DFT results

When the (11-20) surface of Ag3Cu2Al3 in R3m (5.7 Å film) is calculated with DFT (r2SCAN), the mean nearest-neighbour (NN) spacing is 2.557 Å, the film thickness (nucleus to nucleus) is 4.239 Å and the minimum distance between any two atoms is 2.404 Å. We ran DFT (r2SCAN) on the (010) surface plane of MgLa2Pt2Al3 in #8 (d_slab = 10.8 Å) and found that its mean nearest-neighbour (NN) spacing is 2.676 Å, its film thickness (nucleus to nucleus) is 8.971 Å and its minimum distance between any two atoms is 2.477 Å. When the (110) surface plane of WPt5Zn4 in #123 (d_slab = 5.9 Å) is calculated with DFT (r2SCAN), the mean nearest-neighbour (NN) spacing is 2.656 Å, the film thickness (nucleus to nucleus) is 4.149 Å and the minimum distance between any two atoms is 2.606 Å. We ran DFT (r2SCAN) on the (11-20) surface plane of BaLa3 in #166 (d_slab = 11.2 Å) and found that its mean nearest-neighbour (NN) spacing is 3.616 Å, its film thickness (nucleus to nucleus) is 11.49 Å and its minimum distance between any two atoms is 3.376 Å. We ran DFT (r2SCAN) on the (10-11) surface plane of Ca4Ag2Ga in #166 (d_slab = 13.1 Å) and found that its mean nearest-neighbour (NN) spacing is 3.065 Å, its film thickness (nucleus to nucleus) is 12.00 Å and its minimum distance between any two atoms is 2.984 Å. When a (100) film of SrAu5Zn (about 11 Å thick, with Pd for the outermost Au) is calculated with DFT (PBEsol), the mean nearest-neighbour (NN) spacing is 2.713 Å, the out-of-plane distance between the outermost atoms is 9.396 Å and the minimum distance d_min from a substitution site to any atom in the rest of the slab is 2.597 Å. We ran DFT (r2SCAN) on the (10-10) surface plane of Au5Ag in #189 (d_slab = 8.6 Å) and found that its mean nearest-neighbour (NN) spacing is 2.768 Å, its film thickness (nucleus to nucleus) is 6.970 Å and its minimum distance between any two atoms is 2.726 Å. We ran DFT (PBEsol) on the (110) surface of HoAu2In in Fm-3m (9.8 Å film) and found that its mean nearest-neighbour (NN) spacing is 2.949 Å, its film thickness (nucleus to nucleus) is 7.497 Å and its minimum distance between any two atoms is 2.928 Å. When the (010) surface of IrCoNiAl3 in Amm2 (8.2 Å film) is calculated with DFT (r2SCAN), the mean nearest-neighbour (NN) spacing is 2.467 Å, the film thickness (nucleus to nucleus) is 6.322 Å and the minimum distance between any two atoms is 2.419 Å. When a 2D form of MgSn2O3 in #59 (1-layer) is calculated with HSE06+D3, the mean nearest-neighbour (NN) spacing is 2.038 Å, the out-of-plane distance between the outermost atoms is 2.757 Å, the length of lattice vector a is 3.694 Å and the b lattice parameter is 11.51 Å. When a 2D form of PtSnV2Se8 in #12 (1-layer) is calculated with rVV10, the mean nearest-neighbour (NN) spacing is 2.572 Å, the out-of-plane distance between the outermost atoms is 3.089 Å, the length of lattice vector a is 7.224 Å and the b lattice parameter is 12.98 Å. When the (110) surface plane of LiTaIrAl in #216 (d_slab = 19.4 Å) is calculated with DFT (r2SCAN), the mean nearest-neighbour (NN) spacing is 2.613 Å, the film thickness (nucleus to nucleus) is 19.86 Å and the minimum distance between any two atoms is 2.484 Å.